First-principles data

a-SiO2 surface at a coverage of 4.1 OH/nm², band of the symmetric Si-O stretch of OH bonded to Si (one mode per cell) at the reacting site after the step O-H* + SiMe3Cl → O-SiMe3* + HCl, 1.5 nm² cell; r²SCAN+rVV10 (remark: such values missed their lab check in r2SCAN+rVV10; one small patch, and a learned potential made the glass; the product may have lower forms); vibrational frequency in the harmonic approximation 905 cm⁻¹